Calculated properties

Calculations on Mn5Sc (F-43m) with PET-OMat-S (machine-learned potential) (remark: not the ground state; without LO-TO splitting) yield a top optical phonon of 322 cm⁻¹. With r2SCAN meta-GGA, we obtain for TiGe (P2_13) (remark: without LO-TO splitting) a top optical phonon of 297 cm⁻¹. With DFT (PBEsol), we obtain for OsRbF6 (R-3m) (remark: without LO-TO splitting) a top optical phonon of 666 cm⁻¹. With PET-OMAD-S (machine-learned potential), we obtain for Nb3MoRu2 (Cmmm) (remark: without LO-TO splitting) a top optical phonon of 245 cm⁻¹. With PET-OMat-S+D3(BJ) (machine-learned potential), we obtain for ScBi3S3Te3 (Pm) (remark: without LO-TO splitting) a top optical phonon of 265 cm⁻¹. With DFT (PBEsol), we obtain for AgRu3NbTi (Amm2) (remark: without LO-TO splitting) a top optical phonon of 267 cm⁻¹. With r2SCAN meta-GGA, we obtain for ordered NaIn0.5Ga0.5Se2 (I-4) (under 1.5 GPa) (remark: without LO-TO splitting) a top optical phonon of 261 cm⁻¹. Calculations on Sc4Sb3S (Cmmm) with MACE-MPA-0 (machine-learned potential) (remark: without LO-TO splitting) yield a top optical phonon of 239 cm⁻¹. Calculations on GaAgHf (P-6m2) with DFT (PBEsol) (remark: without LO-TO splitting) yield a top optical phonon of 224 cm⁻¹. Calculations on Zn4Hg2S3Se3 (P3m1) (uniaxial strain ∥ [0001]: +2%, transverse dimensions constant) with HSE06 hybrid DFT (remark: without LO-TO splitting) yield a top optical phonon of 317 cm⁻¹. With MACE-MPA-0 (machine-learned potential), we obtain for Cd3Mg3Se5Te (P3m1) (-1.6% axial strain in the [0001] direction) (remark: without LO-TO splitting) a top optical phonon of 287 cm⁻¹. With DFT (PBEsol), we obtain for AuBGeO4 (I-4) (remark: without LO-TO splitting) a top optical phonon of 911 cm⁻¹.